Simulation summary

PBEsol predicts that YZnGa2 (P4/mmm, tetragonal) has a K_0 of 79 GPa.

r2SCAN gives ordered Cd0.2Hg0.4Zn0.4Se (I-4m2, tetragonal) (-1% (001) biaxial strain) a lattice constant a of 4.152 Å, a lattice parameter c of 30.55 Å, a density ρ of 6.554 g/cm³, a mean nearest-neighbor separation of 2.557 Å, a smallest first-neighbour distance of mercury of 2.658 Å and a longest center-to-vertex distance in the Hg coordination polyhedron of 2.660 Å.

rSCAN predicts that ordered Sc0.5In0.5N (P-4m2, tetragonal) has an electron effective mass m* of 0.28 m₀.

HSE06 predicts that ordered Mg0.25Hg0.75S0.5Se0.5 (R3m, rhombohedral) has a calculated smallest direct gap of 0.455 eV and a harmonic mean of the directional hole effective masses of 0.158 m₀.

r2SCAN predicts that Zr2PdAuCu2In2 (P-4m2, tetragonal) has a calculated bandgap of 0.00 eV.

PBEsol predicts that InGa5As6 (P3m1, trigonal) has a lowest optical phonon frequency at Γ (imaginary shown as negative) of 33.22 cm^-1, a directionally averaged lattice thermal conductivity κ_L at 300 K of 16.10 W/(m·K), a 300 K lattice thermal conductivity (LTC) transverse to the c axis of 18.44 W/(m·K) and an average κ_L at 300 K (isotopically pure) of 16.27 W/(m·K).

PBEsol gives NiAg4Sn (C2/m, monoclinic) a K_0 of 117 GPa.

PET-OMat-S (machine-learned potential) predicts that In2Ga4P3Sb3 (P3m1) (on the lattice of In2Ga4As3Sb3) has a lowest optical phonon frequency at Γ (imaginary shown as negative) of 29.88 cm^-1.

MACE-MPA-0 (machine-learned potential) predicts that ordered Ti3RuZn0.5Cd1.5 (I4mm, tetragonal) (remark: doubtful: it relaxed to a cell whose proportions differ from the given one's by over 8%) has a polycrystalline shear wave velocity of 2.370 km s⁻¹ and a Θ_D (elastic) of 307.3 K.

PBEsol gives YScN2 (Pmmn) (+1.5% biaxial strain in the (001) plane) (remark: without LO-TO splitting) a top zone-centre optical mode of 568 cm^-1.

PBEsol gives SrAuZn2Ga (Imm2, orthorhombic) a volume per atom of 20.3 A^3/atom.

PET-MAD-S 1.6 (machine-learned potential) gives In5Ga2As3P4 (R3m, rhombohedral) an elastic tensor component C44 of 27.79 GPa, a Poisson's ratio (Voigt–Reuss–Hill average) of 0.286, a calculated Vickers hardness (empirical relation) of 4.721 GPa, a longitudinal sound speed in the polycrystalline material of 4.575 km s⁻¹, a polycrystalline shear wave velocity of 2.505 km s⁻¹ and a Θ_D (elastic) of 283.3 K.

SevenNet-l3i5 (machine-learned potential) predicts that In (Cmcm) (remark: doubtful: it relaxed to a cell whose proportions differ from the given one's by over 8%) has a ΔE relative to I4/mmm of 2.37 meV/atom.

r2SCAN gives CuHg2AlS4 (I-4, tetragonal) a lowest optical phonon frequency at Γ (imaginary shown as negative) of 36.42 cm^-1, a directionally averaged lattice thermal conductivity κ_L at 300 K of 0.985 W/(m·K), a 300 K lattice thermal conductivity (LTC) transverse to the c axis of 1.015 W/(m·K) and an average κ_L at 300 K (isotopically pure) of 0.987 W/(m·K).

MVS gives η-AuSn4 (Ccce, orthorhombic) (+1.6% uniaxial strain parallel to [100]) an electronic DOS in a window of about ±0.2 eV centered on the Fermi energy of 0.379 states/eV per atom.

PBE0-1/3 gives KSrP (R-3m, rhombohedral) a calculated smallest direct gap of 2.467 eV.

LDA gives NaTlSe2S (Cm, monoclinic) an electron effective mass m* of 0.18 m₀.

revTPSS predicts that SrVF6 (R-3m, rhombohedral) (+2% (11-20) biaxial strain) has a maximum local spin moment of 0.921 μ_B.

rVV10 predicts that SrPbCu2O2Se2 (P3m1, trigonal) (keeping the SrPbCu2O2S2 lattice) (remark: without LO-TO splitting) has a top zone-centre optical mode of 504 cm^-1.

HSE06 predicts that ordered In0.375Ga0.625P (R3m, rhombohedral) has a calculated bandgap of 1.69 eV.

HSE06 gives Pb2CdSnSe4 (R3m, rhombohedral) (uniaxially strained by +1.6% along [0001], zero transverse strain) a calculated bandgap of 0.79 eV.

PBEsol predicts that Zn2Pb2Bi3As (C2, monoclinic) has an electronic DOS in a window of about ±0.2 eV centered on the Fermi energy of 0.189 states/eV per atom, a Hill-averaged shear modulus G_H of 13.55 GPa, a Hill Young's modulus E_H of 36.44 GPa, a Poisson's ratio (Voigt–Reuss–Hill average) of 0.345, a longitudinal sound speed in the polycrystalline material of 2.692 km s⁻¹ and a polycrystalline shear wave velocity of 1.310 km s⁻¹.

evGW@r2SCAN gives ordered MgBeS0.5Se1.5 (P3m1, trigonal) a calculated smallest direct gap of 5.032 eV.

PET-OMat-S+D3(BJ) (machine-learned potential) predicts that Bi2S2Te (C2/m) has a Hill-averaged shear modulus G_H of 18.91 GPa, a Hill Young's modulus E_H of 48.74 GPa and a Poisson's ratio (Voigt–Reuss–Hill average) of 0.289.